Simulation summary

Task: estimate the EV93 result for TlMnF3 (Pm-3m).
Answer: electron effective mass 0.51 m₀

Task: estimate the r²SCAN+D3(BJ) result for C10H5ClF2N2OS (P-1) (remark: doubtful).
Answer: electron effective mass 3.46 m₀

Task: estimate the DFT-r2SCAN result for ilmenite-type zinc metastannate (R-3) (-3% strain along [0001], no Poisson relaxation).
Answer: electron effective mass 0.23 m₀

Q: What does GLLB-SC give for InAl5As3P3 (P3m1) (-2.25% strain along [11-20], no Poisson relaxation) (remark: doubtful)?
A: The electron effective mass is 0.34 m₀.

Task: estimate the HSE06+D3(BJ) result for C16H11ClO (P1) ((001) plane strained biaxially by +1%) (remark: doubtful).
Answer: electron effective mass 5.42 m₀

Q: What does rVV10 give for CH6F6N3As (R-3m)?
A: The electron effective mass is 1.16 m₀.

Q: What does rev-vdW-DF2 give for Li2BeSnSe4 (I-4) (pressurized to 0.5 GPa)?
A: The electron effective mass is 0.30 m₀.

Task: estimate the HSEsol result for indium oxide (In2O3) (Cmc2_1) ((001) plane strained biaxially by -1.5%).
Answer: electron effective mass 0.31 m₀
Experimentally, unstrained In2O3 (Ia-3) has an electron mass of 0.3 m_e (density-of-states).

Task: estimate the LDA (VWN) result for TlGaCl6 (C2).
Answer: electron effective mass 0.71 m₀

Task: estimate the DFT-PBEsol result for Mg2Zn3SSe4 (R3m) (+3% biaxial strain in the (10-10) plane, other dimensions held).
Answer: electron effective mass 0.13 m₀

Task: estimate the DFT-r2SCAN result for Sc5GaN6 (C2/m) (+3% biaxial (001) strain at constant perpendicular cell length) (remark: doubtful).
Answer: electron effective mass 0.35 m₀

Q: What does TASK give for Mg2Cd3S3Te2 (R3m)?
A: The electron effective mass is 0.27 m₀.

Task: estimate the TASK result for Pb2ZnO2Cl2 (C2/m).
Answer: electron effective mass 0.50 m₀

Q: What does BEEF-vdW give for TlAuSe (Cmcm)?
A: The electron effective mass is 0.35 m₀.

Q: What does DFT-r2SCAN give for Be2CuScTe4 (Aem2)?
A: The electron effective mass is 1.04 m₀.

Task: estimate the DFT (LDA) result for Sb4S2TeSeCl4 (Cm).
Answer: electron effective mass 0.51 m₀